Calculated properties

Y₃Cu₂Al₄ (space group C2/m) was studied in DFT-r2SCAN, where its energy of formation equals -0.5 eV/atom.

MgZrPd₂Cu₂Al₂ (space group P4̄m2) was studied in DFT-r2SCAN, where its energy of formation equals -0.5 eV/atom.